DFT results

SrFe2Se4 (space group #87), (001) biaxial strain, ε = +2.4% | r²SCAN | mean density of states in a window of roughly ±0.2 eV centred on EF: 0.478 states/eV per atom | spin polarization around the Fermi energy: 83.43 % | maximum atom-resolved spin moment: 2.841 Bohr magnetons